AlIrSc4 in F-43m / r2SCAN / magnetic polarization J 0.032 T / P(EF) 36 %
UICl2 in Cmcm / r²SCAN+rVV10 / magnetic polarization J 0.31 T
BrFeTh in P-3m1 / r²SCAN+rVV10 / magnetic polarization J 0.15 T / P(EF) 4 %
KCeS2 in R-3m / r²SCAN+rVV10 / magnetic polarization J 0.10 T
CsEu2I5 in P21/c / r²SCAN+rVV10 / magnetic polarization J 0.50 T
Ca2LaN in P4/nmm / r²SCAN+rVV10 / magnetic polarization J 0.053 T / P(EF) -12 %
Ca6Rh2Ag in Immm / r2SCAN / magnetic polarization J 0.024 T / P(EF) 8 %
BaO6PuY in P-31c / r²SCAN+U / magnetic polarization J 0.074 T